DFT results

HSE run on InS in #58, +3% uniaxial strain along [100], other dimensions held finished: CBM effective mass = 0.61 m_0 [observed: unstrained InS (orthorhombic, Pnnm): electron mass = 0.4 m_e]
LDA run on C4H5BrClN3 in P-1 finished: CBM effective mass = 3.78 m_0
GGA-PBEsol run on Mg3SeTe2 in #164 finished: CBM effective mass = 0.23 m_0
r2SCAN+D3(BJ) run on Te4As3PO2 in #8 finished: CBM effective mass = 0.22 m_0
optB88-vdW run on TaReTe4 in Pmma (remark: doubtful) finished: CBM effective mass = 1.03 m_0
rVV10 run on C14H14Cl2CdN2O in P-1 (remark: doubtful) finished: CBM effective mass = 2.96 m_0
rVV10 run on Pb2H2Cl4 in P21/c finished: CBM effective mass = 0.64 m_0
GGA-PBEsol run on SnPb3MgTe5 in #160 (remark: doubtful) finished: CBM effective mass = 0.17 m_0
r²SCAN run on Ba2RbCsP2 in #115 finished: CBM effective mass = 0.30 m_0
r²SCAN run on Zn2BeMg3S6 in #8 finished: CBM effective mass = 0.27 m_0
HSE run on PbCs2F6 in #225 finished: CBM effective mass = 1.04 m_0
r²SCAN run on In2Ba2O5 in #46, +2% uniaxial strain along [010] finished: CBM effective mass = 0.27 m_0
rev-vdW-DF2 run on ordered Ge0.75Si0.25C in #187, -1% uniaxial strain along [11-20] finished: CBM effective mass = 0.36 m_0
HSE run on Pb2MnWO6 in P21/c (remark: not the ground state) finished: CBM effective mass = 0.78 m_0
r2SCAN+D4 run on ordered In0.4Ga0.6P in #44, +1.6% biaxial strain in the (100) plane, other dimensions held finished: CBM effective mass = 0.10 m_0
LDA run on HfSrP2O8 in #147 finished: CBM effective mass = 0.63 m_0